We ran RPBE on migration of the Mo$_\text{Ni}$–Va$_\text{Ni}$ pair in MnP-type nickel monosilicide (space group Pnma) (path: the lowest for long-range travel along one line) (remark: a rival form or path lies close; not checked against measurements) and found that its ΔV$_{m}$ (> 0 if the migration barrier rises under compression) is 9.9 Å^3, its strain derivative of the migration barrier for biaxial strain in the (001) plane (tensile positive) is 1 meV/% and its strain sensitivity of the diffusion (migration) barrier, ∂E$_{m}$/∂ε, uniaxial stress along [100], tension positive is 26 meV/%.

We ran ωB97M-V//ωB97X-D3(BJ) on the gas-phase dissociative electron attachment e⁻ + BMeBr2 → BBr2 + CH3⁻ (remark: not checked against measurements) and found that its thermochemical threshold at 0 K is 4.52 eV.

We ran r²SCAN on layered hexagonal (held flat) GaN (clamped to the wurtzite phase's (0001) plane at -1% biaxial strain) (remark: not checked against measurements) and found that its relative energy (wurtzite film = 0) is 628.0 meV per formula unit.

When charge-compensated Ca-doped tetragonal ZrO$_{2}$ (P42/nmc) with Ca on 3.12% of cation sites and vacancies on 1.56% of O sites (epitaxially strained to the (111) plane of the polar phase at +2% biaxial strain, in its own lowest-energy orientation, single Zr$_{31}$CaO$_{63}$ SQS) is calculated with r²SCAN+rVV10 (remark: the tetragonal cell is distorted, and is tetragonal only on average), the mean q$_{B}$(Ca) is 1.59 e, the mean q$_{B}$(Zr) is 2.69 e and the mean q$_{B}$(O) is -1.35 e.

When the aqueous Si(OH)$_{2}$F-OSi(OH)$_{3}$ + HCl reaction (Si–O cleavage, SiO$_{2}$ cluster model) (3 extra explicit H2O, [preassociated etchant] = 1 M, associative alternative to the lowest-energy path found) is calculated with LC-ωPBE-D3(BJ)/SMD//B3LYP-D4 (remark: this method missed its lab check), the Gibbs free energy barrier at 25 °C (largest rise from the reactants or any preceding minimum) is 89.4 kJ/mol.

When the aqueous conversion of [Co(HPO4)(H2O)5]⁺ (octahedral, singlet, ligand bound by 1 phosphoryl O, protonated at phosphoryl O) to [Co(H2PO4)(OH)(H2O)4]⁺ (octahedral, quintet, ligand bound by 1 phosphoryl O, protonated at phosphoryl O ×2) (balanced by liquid water; ligand, in any protonation state: phosphate) is calculated with LC-ωPBE-D3(BJ)/SMD//B3LYP-D4 with no outer waters (remark: not checked against measurements), the Gibbs energy change under standard-state conditions at 25 °C is 9.7 kJ/mol.

When the gas-phase oxidative addition Ir(acac) + NH3 → IrH(acac)(NH2) (acac: acetylacetonate) is calculated with ωB97X-D3(BJ), the ΔS of reaction at 1 bar and 298 K is -148.5 J/(mol K) and the vibrational zero-point term in Δ$_{r}$H is 2.1 kJ/mol.

When substitutional F on the O site paired with substitutional Li on the Zn site (FO–LiZn) in InGaZnO$_{4}$ (IGZO) (space group P2/m) (Ga and Zn ordered in rows, charge +1, spin 1/2, on the O site with 3 In and 1 Zn at a mean 2.12 Å, about Cs symmetry, nucleus: Zn with 4 O at 1.93 to 1.98 Å, 2.53 Å from the atom with the most spin) is calculated with HSE (remark: the isotropic part lacks core polarization), the ⁶⁷Zn principal hyperfine coupling constant (smallest in magnitude) is -13.7 MHz, the ⁶⁷Zn principal hyperfine coupling constant (intermediate in magnitude) is -19.8 MHz and the largest-magnitude principal value of the ⁶⁷Zn hyperfine tensor is -20.8 MHz.

When a Ga atom (with a share of the trapped electrons; neighbours O at 1.80, 1.86 and 1.96 Å; nearest metal Ga at 2.47 Å; 1.45 Å from the defect) at an O vacancy (charge 0; the missing O was bonded to 3 Ga; nearest metals Ga at 1.4 Å, Ga at 1.7 Å, Ga at 2.1 Å, Ga at 3.5 Å and Ga at 3.5 Å) in amorphous In-Ga-Zn-O (In:Ga:Zn = 1:3:2) is calculated with r²SCAN (remark: not checked against measurements; a learned potential made the glass; with the core hole its sign may differ), the initial-state Ga 1s core-level shift (CLS) from the mean Ga binding energy in the defect-free film is -0.13 eV and the initial-state gallium 1s core-electron binding energy minus that of the same atom without the defect is 0.26 eV.

When Cu$_{2}$Cd Laves phase (space group P6$_{3}$/mmc) (after r2SCAN structural relaxation) is calculated with HSE06 + Boltzmann transport with a constant mean free path (remark: the same calculation in r2SCAN missed its lab check), the ordinary low-field Hall coefficient R$_{H}$ for B ∥ a at 295 K (negative for electrons) is 0.007 ×10⁻¹⁰ m³/C, the normal Hall coefficient at 295 K in a weak magnetic field parallel to c (negative for n-type conduction) is -1.05 ×10⁻¹⁰ m³/C and the orientation-averaged normal Hall coefficient at 295 K (low field, negative for n-type conduction) is -0.345 ×10⁻¹⁰ m³/C.

We ran HSE06 on r²SCAN geometries on a Zn atom (bonded to 4 O; 3.31 Å from the defect) at an O vacancy (charge 0; the missing O was bonded to 2 Ga and 2 Zn; nearest metals Ga at 1.6 Å, Ga at 1.7 Å, Zn at 2.6 Å, Zn at 2.8 Å and Zn at 3.3 Å) in a-Ga-Zn-O (cation ratio Ga:Zn = 1:2) (remark: such values missed their lab check; a learned potential made the glass; includes a lasting rearrangement of the glass) and found that its electric quadrupole interaction constant C_Q(⁶⁷Zn) is 24.3 MHz.

When wurtzite Al$_{0.75}$Sc$_{0.25}$N doped with Hf (6.25% of cation sites), charge-compensated by cation vacancies (2.08% of cation sites) ((0001) film, equibiaxial strain -3%, one SQS realization (Al$_{32}$Sc$_{12}$Hf$_{3}$N$_{48}$), single polarization domain) is calculated with r²SCAN (remark: the same calculation in r2SCAN+rVV10 missed its lab check), the effective thin-film piezoelectric coefficient d$_{33}$,f (substrate-clamped, along the surface normal) is 6.44 pm/V.

We ran harmonic transition-state theory on r²SCAN+rVV10//rev-vdW-DF2 on the reaction CCN* → CN* + C* on Si-terminated IrSi(011) (axes b < a < c) (remark: the same calculation in rev-vdW-DF2 missed its lab check on barriers) and found that its log10 of the forward rate constant in s⁻¹ at 200 °C is -5.0, its log10 of the forward rate constant in s⁻¹ at 300 °C is -1.9, its log10 of the forward rate constant in s⁻¹ at 400 °C is 0.3 and its log10(k$_{rev}$/s⁻¹) at 300 °C, per site at unit coverages is 3.7.

We ran r²SCAN-D4//ωB97X-D3(BJ) on the gas-phase conversion of In(CH$_{3}$)$_{3}$ to In(HCOO)(CH$_{3}$)$_{2}$ via protonolysis by HCOOH with release of CH$_{4}$ and found that its ΔH$_{rxn}$ at 298 K is -172.2 kJ/mol.

We ran r²SCAN+rVV10//rev-vdW-DF2 on cyclo[C(CH)CCHCHCH] on the Si termination of PtSi(011) (axis setting b < a < c) (remark: the same calculation in rev-vdW-DF2 missed its lab check) and found that its ΔE$_{f}$ [CH$_{4}$(g)/H$_{2}$(g) reference] is 7.34 eV.

We ran r²SCAN+rVV10 on gadolinium-doped zinc blende AlN, 25 at.% on the cation sublattice (relaxed lattice parameters and positions (zero stress), one Al$_{36}$Gd$_{12}$N$_{48}$ SQS, no configurational averaging) and found that its mean q$_{B}$(Al) is 2.48 e, its mean q$_{B}$(Gd) is 1.83 e and its mean q$_{B}$(N) is -2.32 e.

When an isolated pair of neutral Ar and Mo atoms (lowest electronic state found, relative to the separate atoms) is calculated with scalar-relativistic Hartree-Fock (remark: not checked against measurements), the two-body interaction energy at 0.6 Å separation is 806.1 eV, the two-body interaction energy at 0.7 Å separation is 498.8 eV, the two-body interaction energy at 0.8 Å separation is 315.7 eV, the two-body interaction energy at 0.9 Å separation is 200.3 eV, the two-body interaction energy at 1 Å separation is 130.3 eV and the two-body interaction energy at 1.1 Å separation is 87.66 eV.

We ran rev-vdW-DF2 on the reaction MoO(acac)2* → Mo(acac)2* + O* on Mo(110) (acac: acetylacetonate) (remark: this method puts whole depositions too far uphill) and found that its reaction energy with each species adsorbed separately is -0.86 eV.

When Mn5Si3-type Zr$_{5}$Si$_{3}$ (space group P6$_{3}$/mcm) is calculated with r²SCAN+rVV10//rev-vdW-DF2 (remark: only collinear orders in a small cell were searched), the net magnetic moment per f.u. is 0.14 μB and the site magnetic moment (max.) is 0.06 μB.

When SiBrI(ads) → SiBr(ads) + I(ads) on Si-terminated Mo$_{3}$Si(110) is calculated with r²SCAN+rVV10//rev-vdW-DF2 (remark: the same calculation in rev-vdW-DF2 missed its lab check), the transition-state energy relative to the adsorbed reactant is 0.18 eV.

We ran r²SCAN ΔSCF on r²SCAN+rVV10 geometries on a surface W atom (bonded to 10 W, and to O and Cl of the adsorbate; 0.1 Å above the adsorbate-free surface's top heavy atom) beside reacted MoOCl4 (split into Cl2Mo (on W), O (on W) and 2 × Cl (on W)) on W(110) (clean surface) (adsorbed at a surface density of 0.88 × 10¹⁴ per cm²) (remark: its lab check passed, but had no case like this; other products may be lower) and found that its W 4f7/2 core-electron binding energy (CEBE) from E$_{F}$ on a scale anchored to one measured line is 31.41 eV, its W 4f7/2 binding energy shift relative to the substrate peak is 0.01 eV, its initial-state contribution to the W 4f7/2 core-level shift relative to the substrate peak is 0.20 eV and its final-state component of the W 4f7/2 CLS (referenced to the substrate line) is -0.19 eV.

We ran LAK + Boltzmann transport with a constant mean free path on Zr$_{2}$Cu (space group C2/m) (r2SCAN-relaxed structure, b < c < a) (remark: not checked against measurements) and found that its Δρ$_{⊥}$/ρ$_{0}$ (orbital, averaged over three axes, Bλ = 100 T·nm) is 1.9 %, its Δρ$_{⊥}$/ρ$_{0}$ (orbital, averaged over three axes, Bλ = 1000 T·nm) is 50 %, its relative resistivity change from orbital motion in a longitudinal magnetic field, averaged over three axes at Bℓ = 100 T nm is 1.2 % and its relative resistivity change from orbital motion in a longitudinal magnetic field, averaged over three axes at Bℓ = 1000 T nm is 26 %.

When the reaction Hf(NMe2)4 → Hf(NMe2)3* + NMe2* (Hf(NMe2)4 = tetrakis(dimethylamido)hafnium) at a full inhibitor layer of CF3COOH (bound by CF3COOH → C2O2F3* + ½ H2; 6.3 per nm²), less one molecule per cell, on bare Ru(0001) slab (1.57 nm² supercell, gas pressure 10 Pa) is calculated with transition-state theory on rev-vdW-DF2//r²SCAN+rVV10 (remark: not checked against measurements; the adsorbed precursor is ionized, so this holds only at about one per cell; the inhibitors move aside, over an unknown barrier; with estimated vibrations), the log₁₀ of the net reaction rate per surface site (s⁻¹) at 150 °C, side reactions ignored is -23.8, the log₁₀ of the net reaction rate per surface site (s⁻¹) at 250 °C, side reactions ignored is -20.6 and the log₁₀ of the net reaction rate per surface site (s⁻¹) at 350 °C, side reactions ignored is -18.3.

We ran transition-state theory on r²SCAN-D4//PBE0-D3(BJ) on the gas-phase reaction Sb(NMe2)3 + HF → SbF(NMe2)2 + HNMe2 (remark: not checked against measurements; the reactants first form a complex; the barrier from the reactants' complex may be much higher) and found that its log10 of the reaction frequency per molecule (s⁻¹) in 100 Pa of co-reactant at 400 °C is 6.7.